First-principles data

| Formula | Space group | Case | Theory | Remark | Result |
|---|---|---|---|---|---|
| W₃Fe | Fm3̄m | - | revTPSS | not the ground state | volume 14 Å³ per atom |
| Co3IrGeSi3 | R3 | - | DFT (PBEsol) | - | shear modulus (Hill average) 98.41 GPa; Young's modulus (Hill average) 258.9 GPa; elastic constant C11 357.1 GPa; elastic constant C12 166.1 GPa; elastic constant C13 164.8 GPa; elastic constant C33 397.8 GPa |
| Ti₂InN | R3m | - | optB88-vdW | doubtful: it includes the strain energy of another functional's geometry | energy of formation -1.2 eV per atom |
| In₂Ga₄P₃As₃ | P3m1 | - | DFT (PBEsol) | - | lowest optical phonon at the zone centre (negative if imaginary) 35.06 cm⁻¹; mean lattice thermal conductivity at 300 K 17.11 W/(m K); lattice thermal conductivity across the c axis at 300 K 19.63 W/(m K); mean lattice thermal conductivity at 300 K with a single isotope of each element 17.35 W/(m K) |
| In₂Te₃ | R3̄c | same cell size and shape as Sc₂Te₃ | DFT (r2SCAN) | - | mean distance to the nearest neighbour 2.855 Å; mean distance from the In site to its 6 nearest neighbours 2.926 Å |
| BaCaRh₂Ge₂ | P4mm | - | DFT-LDA | - | volume 22 Å³ per atom |
| BaLaIr | P3m1 | - | PET-MAD-S 1.6 (machine-learned potential) | - | shear modulus (Hill average) 12.86 GPa; Young's modulus (Hill average) 33.68 GPa; elastic constant C11 50.33 GPa; elastic constant C12 26.28 GPa; elastic constant C13 15.47 GPa; elastic constant C33 50.89 GPa |
| AlNbO₄ | I4̄m2 | - | DFT (r2SCAN) | - | hole mass (harmonic mean over directions) 2.851 m_e |